Crystal & Symmetry & System & Functional & Remark & Result \\
\hline
WVO4 & Cmmm & - & revPBE & - & density of states within about 0.2 eV of the Fermi energy 0.423 states/eV per atom; degree of spin polarisation around E_F 75.99 %; maximum local spin moment 1.752 Bohr magnetons \\
hexagonal CoSe (cobalt(II) selenide) & P63/mmc, #194 & - & BLYP & - & density of states within about 0.2 eV of the Fermi energy 1.126 states/eV per atom; ⟨v_F⟩ 2.853 10⁵ m/s \\
hexagonal Pd6GeSi2 & P-6, #174 & - & SCAN & doubtful: the k-mesh, or the interpolation on it, may be too coarse & density of states within about 0.2 eV of the Fermi energy 0.197 states/eV per atom \\
WReO6 & P4/mmm & at 12 GPa & LAK & - & density of states within about 0.2 eV of the Fermi energy 0.162 states/eV per atom \\